Simulation summary

amorphous InGaZnO4, In atom (bonded to 6 O; 3.41 Å from the defect) at interstitial H (charge -1; as a hydroxyl; nearest metals Zn at 2.6 Å, Zn at 2.7 Å, In at 2.7 Å, Ga at 3.1 Å and Ga at 3.3 Å)
functional: DFT (r2SCAN)
remark: such values missed their lab check, which had only other elements; a learned potential made the glass; metals trap two of the electrons, and in HSE06 such forms are almost never as stable as charge +1; includes a lasting rearrangement of the glass
indium-115 quadrupolar coupling C_Q: -138 MHz
quadrupolar asymmetry parameter ηQ: 0.62